formula  symmetry  system  method  remark  work function Φ [eV]
(100)-oriented monoclinic Sr2AuCu surface  P2_1/m  11.5 Å thick  vdW-DF  -  2.1
TaRuRhGe  -  (100) film, about 8 Å thick, with Pt for the outermost Rh  DFT-HSE06  -  4.9
(100)-oriented tetragonal ZrTiSi surface  P4/nmm  3.8 Å thick  DFT-r2SCAN  -  3.6
BaMgAu2Zn  -  (100) film, about 9 Å thick  DFT-HSE06  -  3.3
ScCoC2  -  (100) film, about 12 Å thick  DFT-HSE06  -  3.8
(100)-oriented orthorhombic CaCu2GaGe surface  Imm2  12.0 Å thick  r2SCAN+SOC  -  3.5
(110)-oriented monoclinic Mg4In3Ga2 surface  C2/m  8.0 Å thick  DFT-PBEsol  doubtful: the cells may differ in a second way, such as a distortion that only some of them made, so their differences needn't come from the stated change  4.0
(110)-oriented monoclinic MgCoZn12 surface  C2/m  11.7 Å thick  BEEF-vdW  -  4.5